{"compound": "amorphous Zr0.58Ta0.42O2.21", "method": "r2SCAN", "remark": "a learned potential made the glass", "ε(0)": 21.118}
{"compound": "amorphous Al0.79Zr0.21OxNy (N/(N+O) = 0.25)", "method": "r2SCAN+rVV10", "remark": "a learned potential made the glass; this method failed its lab check; its conductivities tend to be low", "kAF (T = 100 K) [W/(m K)]": 0.494, "kAF (T = 150 K) [W/(m K)]": 0.772, "kAF (T = 200 K) [W/(m K)]": 0.987, "kAF (T = 250 K) [W/(m K)]": 1.15, "kAF (T = 400 K) [W/(m K)]": 1.42, "kAF (T = 500 K) [W/(m K)]": 1.50}
{"compound": "amorphous Hf0.7Y0.3O1.85", "method": "r2SCAN+rVV10", "remark": "a learned potential made the glass", "dens. [g/cm³]": 8.22}
{"compound": "amorphous C43H32Si15B10 at 2.327 g/cm³", "method": "r2SCAN+rVV10", "remark": "a learned potential made the glass", "specific heat capacity in the harmonic approximation at 500 K [J/g·K]": 1.40, "specific heat capacity in the harmonic approximation at 600 K [J/g·K]": 1.56}